Simulation summary

When a Ta-on-W substitution (TaW) in ordered W0.25Mo0.75C (Imm2) (1 of 4 replaced) is calculated with r²SCAN (remark: doubtful: it includes the strain energy of another functional's geometry), the substitution energy E_sub is -0.3 eV.
We ran PBE+D3 on a sheet of Sb2SeTe2 (R3m) (2 layers) (remark: doubtful) and found that its CBM depth below vacuum is 4.0 eV.
We ran PBEsol on the ruthenium zinc silicide Ru2ZnSi (P4/mmm) and found that its elastic-constant Debye temperature T_D is 481.4 K.
We ran HSE06 on the (11-20) surface plane of Si3GeSn2 (P3m1) (8.4-Å-thick slab passivated with hydrogen) and found that its calculated minimum vertical band gap is 1.873 eV.